crystal	symmetry	method	result
K1 O3 Rb1 Te1	P-3	DFT (r2SCAN)	nearest neighbours (Te–O) 1.86 Å; nearest neighbours (K–O) 2.70 Å; nearest neighbours (Rb–O) 2.97 Å
Ag5 Ba2 In3	Ibam	DFT (r2SCAN)	nearest neighbours (Ag–In) 2.81 Å; nearest neighbours (Ba–Ag) 3.49 Å
Ba1 In2 Se4	Cccm	r2SCAN+rVV10	nearest neighbours (In–Se) 2.57 Å; nearest neighbours (Ba–Se) 3.36 Å
Np1 O4 Tl2	I4/mmm	DFT (r2SCAN)	nearest neighbours (Np–O) 1.89 Å; nearest neighbours (Tl–O) 2.97 Å